First-principles data

tantalum disilicide (TaSi₂) (P6₂22), freestanding nanowire (growth direction [0001], diameter 1 nm), longitudinal transport at 300 K, one 36-atom Ta₁₂Si₂₄ unit per period, from projections onto atom-centered spheres by DFT (r2SCAN) (remark: partly reconstructed from the ideal cut) => share of the ballistic conductance (on the undercoordinated atoms) 82.0 %
CuAl2 (I4/mcm), free-standing 1.1 nm thick (100) film, 11 atomic layers, both faces Al-terminated and cut 1.09 Å above the next Al layer, with 3.5 Cl atoms/nm² adsorbed in an ordered layer on the top face, 300 K, current along [001], by projection on atomic spheres by DFT (r2SCAN) (remark: partly reconstructed from the ideal cut) => share of the ballistic conductance (layer 6 from the top, Cu) 15.6 %, share of the ballistic conductance (layer 7 from the top, Al) 6.1 %, share of the ballistic conductance (layer 8 from the top, Al) 6.2 %, share of the ballistic conductance (layer 9 from the top, Cu) 16.9 %, share of the ballistic conductance (layer 10 from the top, Al) 7.5 %, share of the ballistic conductance (layer 11 from the top, Al) 7.0 %
titanium trialuminide (Al₃Ti) (I4/mmm), unsupported (001) film with a thickness of 3.21 nm, made, D0_22, 15-layer slab with Al termination on both sides, T = 300 K, transport along [010], atomic-sphere projection by DFT (r2SCAN) => share of the ballistic conductance (layer 7 from the top, Al) 1.6 %, share of the ballistic conductance (layer 8 from the top, Al/Ti) 14.7 %
nickel (Ni) (Fm3̄m), unsupported (111) film with a thickness of 3 nm, made, decomposed using atomic-sphere projections, conduction along [101̄] at 300 K, film of 15 atomic planes by DFT (PBEsol) => share of the ballistic conductance (layer 1 from the top) 7.0 %, share of the ballistic conductance (layer 2 from the top) 6.5 %, share of the ballistic conductance (layer 3 from the top) 6.2 %, share of the ballistic conductance (layer 4 from the top) 6.7 %, share of the ballistic conductance (layer 5 from the top) 6.8 %, share of the ballistic conductance (layer 6 from the top) 6.7 %
Al₃Hf (I4/mmm), freestanding nanowire (growth direction [110], diameter 1.28 nm), Strukturbericht D0_22, repeat of 42 atoms (Al₃₁Hf₁₁), at 300 K, conduction parallel to the wire, partitioned within atomic spheres by DFT (r2SCAN) => share of the ballistic conductance (on the undercoordinated atoms) 79.0 %
IrAl (Pm3̄m), unsupported (111) film with a thickness of 0.43 nm, made, thickness 5 atomic layers, two Al-terminated surfaces, T = 300 K, I ∥ [101̄], resolved by atomic-sphere weights by DFT (r2SCAN) => share of the ballistic conductance (layer 1 from the top, Al) 8.8 %, share of the ballistic conductance (layer 3 from the top, Al) 6.9 %
ruthenium aluminide (RuAl) (Pm3̄m), unsupported (111) film with a thickness of 0.78 nm, made, thickness 9 atomic layers, two Al-terminated surfaces, T = 300 K, I ∥ [101̄], resolved by atomic-sphere weights by DFT (r2SCAN) => share of the ballistic conductance (layer 5 from the top, Al) 0.6 %
titanium nitride (TiN) (Fm3̄m), unsupported (100) film with a thickness of 1.06 nm, made, slab of 5 atomic layers, ordered N adlayer (5.6 atoms/nm²) on the top surface, 300 K, transport along [011], projected onto atomic spheres by DFT (r2SCAN) (remark: the adsorbed layer is unstable against desorbing as molecules) => share of the ballistic conductance (on the adsorbed N) 0.8 %, share of the ballistic conductance (layer 1 from the top, Ti/N) 13.1 %, share of the ballistic conductance (layer 2 from the top, Ti/N) 20.8 %, share of the ballistic conductance (layer 3 from the top, Ti/N) 21.2 %, share of the ballistic conductance (layer 4 from the top, Ti/N) 23.4 %, share of the ballistic conductance (layer 5 from the top, Ti/N) 20.7 %
Ru2Si (Pnma), free-standing 0.7 nm thick (100) film, 16 atomic layers, both faces Ru-terminated and cut 0.18 Å above the next Si layer, 300 K, current along [010], by projection on atomic spheres by DFT (r2SCAN) (remark: magnetic here, unlike the bulk, perhaps spuriously; functionals differ widely on its moments) => share of the ballistic conductance (layer 1 from the top, Ru) 10.1 %, share of the ballistic conductance (layer 2 from the top, Si) 0.9 %, share of the ballistic conductance (layer 3 from the top, Si) 0.5 %, share of the ballistic conductance (layer 4 from the top, Ru) 12.6 %, share of the ballistic conductance (layer 5 from the top, Ru) 7.7 %, share of the ballistic conductance (layer 6 from the top, Ru) 11.2 %
tantalum carbide (TaC) (Fm3̄m), freestanding nanowire (growth direction [100], diameter 0.76 nm), longitudinal transport at 300 K, one 18-atom Ta₉C₉ unit per period, from projections onto atom-centered spheres by DFT (r2SCAN) => share of the ballistic conductance (on the undercoordinated atoms) 87.0 %